| Compound | Space group | Case | Functional | Remark | Result |
|---|---|---|---|---|---|
| V2YO6 | C2, monoclinic | - | PBE+U | - | formation energy -2.90 eV/atom |
| wurtzite SiGe | P63mc | - | optB88-vdW | - | bulk modulus 71 GPa |
| GeBi2Te4 | - | isolated sheet | GGA-PBEsol | without LO-TO splitting | highest zone-center phonon 180 cm-1 |
| Al2NiRu | P4/mmm, tetragonal | +1% (110) biaxial strain | LAK | - | density of states within about 0.2 eV of the Fermi level 0.336 states/eV per atom; mean Fermi velocity 5.416 10⁵ m/s |